Mn3Si (I4/mmm) (keeping the Mn3Ga lattice) was studied in PBEsol, where its average nearest-neighbor distance equals 2.549 Å and its Si-site bond length averaged over the 12 nearest neighbours equals 2.578 Å.

hexagonal Na3Sb (+1.6% biaxial strain parallel to (0001), zero out-of-plane strain) was studied in PBEsol, where its average nearest-neighbor distance equals 3.128 Å, its minimum first-shell coordination distance d_min of Sb equals 3.118 Å and its longest Sb–X distance (X = first-shell neighbor) equals 3.500 Å.

Within r²SCAN, Pb2ZrTaO6 (P4/mmm) (keeping the Ba2ZrTaO6 lattice) is found to have an average nearest-neighbor distance of 2.215 Å and a Pb-site bond length averaged over the 12 nearest neighbours of 2.936 Å.

Within PBEsol, RbHg2AsSe (I-4m2) (remark: doubtful) is found to have an average nearest-neighbor distance of 2.766 Å and a unit-cell parameter c of 15.13 Å.

Ca2TiRuO6 (I4/m) (on the lattice of Sr2TiRuO6) was studied in PBE, where its average nearest-neighbor distance equals 2.094 Å and its Ca-site bond length averaged over the 12 nearest neighbours equals 2.802 Å.

An atomically thin sheet of YI3 (keeping the SbI3 lattice) was studied in PBE, where its average nearest-neighbor distance equals 3.041 Å, its thickness excluding van der Waals radii equals 3.543 Å and its Y-site bond length averaged over the 6 nearest neighbours equals 3.041 Å.

Hf4SSe5Te2 (P3m1) (keeping the Pt4SSe5Te2 lattice) was studied in PBE+D3(BJ), where its average nearest-neighbor distance equals 2.590 Å and its Hf-site bond length averaged over the 6 nearest neighbours equals 2.613 Å.

HfZrO4 (Pc) (uniaxial ε_[100] = +1%, ε_⊥ = 0) was studied in PBE, where its average nearest-neighbor distance equals 2.096 Å, its minimum first-shell coordination distance d_min of Zr equals 2.059 Å and its longest Zr–X distance (X = first-shell neighbor) equals 2.306 Å.

BaSr2Hf3O9 (P4/mmm) (keeping the BaSr2Ru3O9 lattice) was studied in PBEsol, where its average nearest-neighbor distance equals 2.123 Å and its Hf-site bond length averaged over the 6 nearest neighbours equals 1.969 Å.

Within r²SCAN, a sheet of PbO is found to have an average nearest-neighbor distance of 2.322 Å, a thickness excluding van der Waals radii of 2.409 Å, a lattice parameter a of 3.971 Å and a Pb-site bond length averaged over the 4 nearest neighbours of 2.322 Å.

Within LDA, LiPSe2 (Cm) (keeping the LiAsSe2 lattice) is found to have an average nearest-neighbor distance of 2.364 Å and a P-site bond length averaged over the 4 nearest neighbours of 2.507 Å.

A sheet of ZrNBr (-2% biaxial strain in its plane) was studied in PBEsol, where its average nearest-neighbor distance equals 2.348 Å, its thickness excluding van der Waals radii equals 6.614 Å, its minimum first-shell coordination distance d_min of Zr equals 2.096 Å and its longest Zr–X distance (X = first-shell neighbor) equals 2.186 Å.

Sr2TaSnO6 (P4/mmm) (keeping the Ba2TaSnO6 lattice) was studied in PBE, where its average nearest-neighbor distance equals 2.227 Å and its Sr-site bond length averaged over the 12 nearest neighbours equals 2.987 Å.

Within LDA, rhombohedral Bi (shear strain of +3% between the [1-100] and [0001] directions) is found to have an average nearest-neighbor distance of 3.038 Å, a minimum first-shell coordination distance d_min of Bi of 3.038 Å and a longest Bi–X distance (X = first-shell neighbor) of 3.522 Å.

Within rev-vdW-DF2, Ge2Ti2Te5 (P-3m1) (+1.5% biaxial strain in the (11-20) plane, other dimensions held) is found to have an average nearest-neighbor distance of 2.830 Å, a minimum first-shell coordination distance d_min of Ge of 2.924 Å and a longest Ge–X distance (X = first-shell neighbor) of 2.926 Å.

Within r²SCAN, Cd5S2Se3 (C2/m) (shear strain of +4.5% between the [100] and [010] directions) is found to have an average nearest-neighbor distance of 2.720 Å, a minimum first-shell coordination distance d_min of S of 2.671 Å and a longest S–X distance (X = first-shell neighbor) of 2.876 Å.

Within PBEsol, an atomically thin sheet of WTe2 (+0.8% equibiaxial in-plane strain) is found to have an average nearest-neighbor distance of 2.737 Å, a thickness excluding van der Waals radii of 4.147 Å, a minimum first-shell coordination distance d_min of W of 2.697 Å and a longest W–X distance (X = first-shell neighbor) of 2.842 Å.

Within PBE, TaNbMo3Mn (R3m) (keeping the TaNbV3Mn lattice) is found to have an average nearest-neighbor distance of 2.609 Å and a Mo-site bond length averaged over the 6 nearest neighbours of 2.505 Å.

Within PBEsol, InAlPAs (Pmm2) (keeping the InGaPAs lattice) is found to have an average nearest-neighbor distance of 2.448 Å and an Al-site bond length averaged over the 4 nearest neighbours of 2.427 Å.

VSeS (P-6m2) (keeping the WSeS lattice) was studied in PBE+D3(BJ), where its average nearest-neighbor distance equals 2.402 Å and its V-site bond length averaged over the 6 nearest neighbours equals 2.415 Å.

Within r²SCAN, an atomically thin sheet of Ga4TeSe2S is found to have an average nearest-neighbor distance of 2.444 Å, a thickness excluding van der Waals radii of 4.952 Å, a lattice parameter a of 3.813 Å, a lattice constant b of 6.576 Å and a Ga-site bond length averaged over the 4 nearest neighbours of 2.474 Å.

WN2 (P-6m2) (+2% uniaxial strain along [1-100], other dimensions held) was studied in PBEsol, where its average nearest-neighbor distance equals 1.641 Å, its minimum first-shell coordination distance d_min of N equals 1.417 Å and its longest N–X distance (X = first-shell neighbor) equals 1.417 Å.

An atomically thin sheet of InBiSTe2 was studied in PBE, where its average nearest-neighbor distance equals 2.894 Å, its thickness excluding van der Waals radii equals 6.954 Å, its lattice parameter a equals 4.249 Å and its Bi-site bond length averaged over the 3 nearest neighbours equals 2.778 Å.

MgMn6Ga3As3 (P-6m2) (+2.4% biaxial strain parallel to (0001), zero out-of-plane strain) was studied in PBE, where its average nearest-neighbor distance equals 2.584 Å, its minimum first-shell coordination distance d_min of Mn equals 2.551 Å and its longest Mn–X distance (X = first-shell neighbor) equals 2.699 Å.

B2 NiAl (Pm-3m) (shear strain of +4.5% between the [110] and [001] directions) was studied in PBEsol, where its average nearest-neighbor distance equals 2.430 Å, its minimum first-shell coordination distance d_min of Al equals 2.430 Å and its longest Al–X distance (X = first-shell neighbor) equals 2.535 Å.

Al2NP (Cm) (keeping the Ga2NP lattice) was studied in PBEsol, where its average nearest-neighbor distance equals 2.055 Å.

An atomically thin sheet of ZrHf3S8 (keeping the ZrPb3S8 lattice) was studied in PBE, where its average nearest-neighbor distance equals 2.590 Å, its thickness excluding van der Waals radii equals 2.755 Å and its Hf-site bond length averaged over the 6 nearest neighbours equals 2.592 Å.

Within PBE, Fe7Co (C2/m) (uniaxial ε_[001] = +3%, ε_⊥ = 0) is found to have an average nearest-neighbor distance of 2.462 Å, a minimum first-shell coordination distance d_min of Co of 2.462 Å and a longest Co–X distance (X = first-shell neighbor) of 2.536 Å.

TiNbGe2Si2 (C2) (shear strain of +2.25% between the [010] and [100] directions) was studied in PBEsol, where its average nearest-neighbor distance equals 2.575 Å, its minimum first-shell coordination distance d_min of Ti equals 2.596 Å and its longest Ti–X distance (X = first-shell neighbor) equals 3.320 Å.

Ga3SeS2 (C2/m) (+1.6% biaxial strain in the (010) plane, other dimensions held) was studied in PBE+D3(BJ), where its average nearest-neighbor distance equals 2.380 Å, its minimum first-shell coordination distance d_min of S equals 2.361 Å and its longest S–X distance (X = first-shell neighbor) equals 2.367 Å.

Within PBEsol, Cd3Se2Te (Cmc21) (uniaxial ε_[100] = -3.6%, ε_⊥ = 0) is found to have an average nearest-neighbor distance of 2.631 Å, a minimum first-shell coordination distance d_min of Te of 2.766 Å and a longest Te–X distance (X = first-shell neighbor) of 2.777 Å.

Pb3ZrHf2O9 (P4/mmm) (keeping the Ba3ZrHf2O9 lattice) was studied in PBEsol, where its average nearest-neighbor distance equals 2.252 Å and its Pb-site bond length averaged over the 12 nearest neighbours equals 2.945 Å.